First-principles data

* zinc gallium sulfide (ZnGa2S4) (I-4), cell parameters taken from ZnGa2Se4: DFT (LDA) (remark: doubtful) hole eff. mass (directional harmonic avg.) 0.495 m₀